formula & system & functional & remark & core-level Ru 3d5/2 binding-energy shift (relative to the substrate's own line) [eV] \\
\hline
bare RuAl (110) substrate & surface Ru atom (bonded to H, 6 Al and 4 Ru, and to Si of the adsorbate; 0.1 Å above the adsorbate-free surface's top heavy atom; one of 2 alike) beside reacted SiH4 (split into SiH2 (on Ru) and 2 × H (on Ru)), coverage 1.00 per nm² & PBEsol ΔSCF on r2SCAN+rVV10 geometries & its lab check passed, but had no case like this; other products may be lower & 0.22 \\